- zircon LuVO<sub>4</sub>, +4.5% strain applied along the [001] axis: GGA-PBEsol m<sub>e</sub>* 1.14 m₀
- Te<sub>3</sub>MoO<sub>12</sub> in Im-3m: SCAN m<sub>e</sub>* 0.32 m₀
- WMoS2Se2 in Pm, +3% biaxial strain in the (001) plane, other dimensions held: r2SCAN+D3(BJ) (remark: doubtful) m<sub>e</sub>* 0.53 m₀
- TiO2 in Fd-3m: PBE+U m<sub>e</sub>* 1.14 m₀ [lab value: TiO2 (anatase, I41/amd): electron mass 1 m_e (single crystal)]